Computed values

formula  symmetry  case  functional  remark  result
gas-phase abstraction reaction Al(CH3CH(CH3)O)(CH3)2 + CF3 → Al(CH3CH(CH2)O)(CH3)2 + CHF3  -  -  transition-state theory with Eckart tunneling on PBE0-D3(BJ)//ωB97X-D3(BJ)  -  log10 of the rate constant in cm³ molecule⁻¹ s⁻¹ (100 °C, high-pressure limit) -17.7; log10 of the rate constant in cm³ molecule⁻¹ s⁻¹ (200 °C, high-pressure limit) -17.2; log10 of the rate constant in cm³ molecule⁻¹ s⁻¹ (300 °C, high-pressure limit) -16.9; log10 of the rate constant in cm³ molecule⁻¹ s⁻¹ (400 °C, high-pressure limit) -16.6
SiH(CH3)3(ad) on an Ir(111) slab preloaded with 3.1 acac ligands per nm²  -  1.61 nm² cell, acac: acetylacetonate  rev-vdW-DF2  the layer has a lower arrangement that the search missed; the search may have missed a lower arrangement of the layer  net Bader charge on the adsorbate 0.00 e; work function change on adsorption 0.15 eV; highest harmonic wavenumber of the adsorbate 3017 cm-1
gas-phase protonolysis TS for W(CH3)5(NH2) + NH3 → W(CH3)4(NH2)2 + CH4  -  via the spin-singlet route  ωB97X-D3(BJ)  -  H-C distance (forming bond) 1.37 Å; H-C Mayer bond order (forming bond) 0.46
perovskite (SrZrO3)_8 containing 1 Zr-site Y and 1 O-site F  -  most favorable arrangement found, cell and ions relaxed, space group P1, referred to pseudo-cubic axes a ≤ b ≤ c  DFT-PBEsol  not checked against measurements  lattice constant a 4.108 Å; lattice constant b 4.110 Å; lattice constant c 4.111 Å; volume per formula unit 69.40 Å³; mean bond angle at the anions that join octahedra 153.5 degrees; largest deviation of a cell angle from 90° 0.7 degrees
Au  Fm-3m  in shear on (111) along [1-10], other stresses relaxed  DFT-r2SCAN  -  strain energy (at 1.4% shear strain) 0.1 meV/atom; strain energy (at 3.5% shear strain) 0.8 meV/atom; strain energy (at 5.2% shear strain) 1.7 meV/atom; strain energy (at 6.1% shear strain) 2.3 meV/atom; strain energy (at 7% shear strain) 2.9 meV/atom; strain energy (at 8.3% shear strain) 3.8 meV/atom
a Ga dangling bond (backed by three N) with added H near the interface of Si3N4 on the polar faces of Al0.25Ga0.75N  -  0.6 Å into the Al0.25Ga0.75N from interface 1, the metal face, (0001), of Al0.25Ga0.75N against Si3N4  DFT-r2SCAN  one site in one model; a lower structure may be missing; a form with H as a separate proton is probably lower; not checked against measurements  binding energy (positive if bound) relative to interstitial H 5.8 Å into the Al0.25Ga0.75N (Fermi level at the VBM of Al0.25Ga0.75N) -2.09 eV
monoclinic gallium oxide  -  Ga-site Sn next to Ga-site Li, charge 0, spin 1/2, on the Ga site with 6 O at a mean 2.00 Å and the Ga site with 6 O at a mean 2.00 Å, about C1 symmetry, nucleus: Sn with 6 O at 1.96 to 2.14 Å, part of the defect, 4.79 Å from the atom with the most spin  DFT-HSE06  the isotropic part lacks core polarization  isotropic ¹¹⁹Sn hyperfine coupling a 1.86 MHz; axial ¹¹⁹Sn hyperfine coupling b (A∥ = a + 2b) -0.24 MHz
the gas-phase protolysis Ti(CH3CH(CH3)O)4 + HCl → Ti(CH3CH(CH3)O)3Cl + CH3CH(CH3)OH  -  -  transition-state theory with Eckart tunneling on PW6B95-D3(BJ)//ωB97X-D3(BJ)  the same calculation in ωB97M-V missed its lab check on rates; overstated, as the saddle lies below the reactants  log10 of the rate constant in cm³ molecule⁻¹ s⁻¹ (100 °C, high-pressure limit) -10.6; log10 of the rate constant in cm³ molecule⁻¹ s⁻¹ (200 °C, high-pressure limit) -11.3; log10 of the rate constant in cm³ molecule⁻¹ s⁻¹ (300 °C, high-pressure limit) -11.7; log10 of the rate constant in cm³ molecule⁻¹ s⁻¹ (400 °C, high-pressure limit) -12.0
HF-induced splitting of Si(OH)3-OSi(OH)3 (SiO2 model cluster) at its Si–O bond under aqueous conditions  -  no extra explicit waters, [etchant] = 1 mol/L, by an associative mechanism  LC-ωPBE-D3(BJ)/SMD//B3LYP-D4  this method missed its lab check  Gibbs energy of the reactant complex relative to the separated reactants (25 °C) 4.5 kJ/mol; Gibbs energy of the first transition state relative to the separated reactants (Si-F forms and H transfer, 25 °C) 94.4 kJ/mol; Gibbs energy of the intermediate relative to the separated reactants (adduct, 25 °C) 7.7 kJ/mol; Gibbs energy of the second transition state relative to the separated reactants (Si-O breaks and H transfer, 25 °C) 99.5 kJ/mol; Gibbs energy of the product complex relative to the separated reactants (25 °C) -2.4 kJ/mol
amorphous 2:1:1 indium-gallium-zinc oxide  -  O atom (bonded to 1 In, 1 Ga and 2 Zn at 1.83 to 2.26 Å), defect-free quenched configuration #8  DFT-r2SCAN  such values missed their lab check; a learned potential made the glass  quadrupole coupling C_Q of ¹⁷O 3.43 MHz; field-gradient asymmetry η 0.57
Mg+W co-substituted rocksalt GaN (cation-site fractions: 37.5% Mg, 12.5% W)  -  σ = 0, single SQS configuration, Ga24Mg18W6N48  HSE06 on r2SCAN+rVV10 geometries  this method missed its lab check  calculated band gap (counting any defect levels) 2.33 eV
TiF4(ads) → TiF3(ads) + F(ads) on Ti5Si3(0001) with mixed Si/Ti termination  -  -  harmonic transition-state theory on optB88-vdW//rev-vdW-DF2  the same calculation in rev-vdW-DF2 missed its lab check on barriers; the saddle has no imaginary mode on a rigid slab; the program warned about an electronic state  log10 of the reaction probability per collision from the gas (300 °C) 0.0